phonons alone in PBEsol, at 300 K predicts that Be2ZnP2 (space group P-3m1) has an electron λ_mfp(300 K) of 11.3 nm.

phonons alone in PBEsol, at 300 K gives YCoGa2 (space group Cmcm) an electron λ_mfp(300 K) of 2.7 nm.